HSE06 on r²SCAN geometries gives an In atom (bonded to 6 O; 3.75 Å from the defect) at an O vacancy (charge 0; the missing O was bonded to 2 In and 1 Ga; nearest metals In at 1.7 Å, In at 2.1 Å, Ga at 2.4 Å, Ga at 3.1 Å and Ga at 3.4 Å) in a-InGaZnO₄ (cooling rate 270 K/ps) (remark: such values missed their lab check, which had only other elements; a learned potential made the glass; the structure isn't a minimum in HSE06) a C_Q(¹¹⁵In) of 118 MHz. transition-state theory on HSE06-D3(BJ)//r²SCAN+rVV10 gives the reaction Ru(tmm)(CO)3 → Ru(tmm)(CO)2* + CO (Ru(tmm)(CO)3 = tricarbonyl(trimethylenemethane)ruthenium) at a full inhibitor layer of (tert-butyl)(dimethylamino)dimethylsilane (bound by SiMe2(tBu)(NMe2) + H* → SiC6H15* + C2H7N; 2.1 per nm²) on OH-terminated amorphous SiO₂ (4.1 OH nm⁻²) (cell footprint 1.45 nm², gas pressure set to 10 Pa) (remark: not checked against measurements; from a constrained structure, not a true saddle; one patch of a glass that a learned potential made; the slab has a lower form; with estimated vibrations) an Arrhenius activation energy E_a with the adsorbed state as initial state, T = 250 °C of 2.17 eV, a log10 of the rate constant from the adsorbed state in s⁻¹ at 250 °C of -9.0 and a log10 of the reaction probability at 250 °C of -21.1.